We ran r²SCAN on La on Zr's site next to a vacancy of O in HfZrO4 in Pc (an ordered alloy, in its lowest form at each charge) (remark: not checked against measurements) and found that its (0/+1) thermodynamic transition level above the valence band edge is 3.15 eV, its pressure coefficient of the (+1/0) transition level relative to the valence band maximum is 2 meV/GPa and its rate of change with pressure of E_C − E_T for the (+1/0) level is 11 meV/GPa.
We ran HSE on Ti on Si's site next to interstitial N in 4H-SiC in P63mc (in its lowest form at each charge) (remark: the spin is unsure; its two charges lie on unlike sites or axes; not checked against measurements) and found that its (0/+1) thermodynamic transition level above the valence band edge is 0.56 eV, its pressure coefficient of the (+1/0) transition level relative to the valence band maximum is 6 meV/GPa and its rate of change with pressure of E_C − E_T for the (+1/0) level is -4 meV/GPa.
We ran r²SCAN on a missing O atom neighboring N replacing O (VO–NO) in monoclinic HfO2 (on the O site with 4 Hf neighbours at a mean 2.20 Å and the O site with 4 Hf neighbours at a mean 2.20 Å, net spin 1 μB at charge 0 and 0 μB at charge -1, in a metastable form at charge 0) (remark: this method missed its lab check) and found that its (−1/0) thermodynamic transition level above the valence band edge is 3.24 eV and its (−1/0) thermodynamic transition level below the conduction band edge is 1.35 eV.
We ran r²SCAN on Sc replacing Ga neighboring Be replacing Ga (ScGa–BeGa) in GaN (net spin 1 μB at charge 0 and 0 μB at charge -1) (remark: one charge would lose its carrier to a band; this method missed its lab check) and found that its (−1/0) thermodynamic transition level above the valence band edge is -0.01 eV and its (−1/0) thermodynamic transition level below the conduction band edge is 2.37 eV.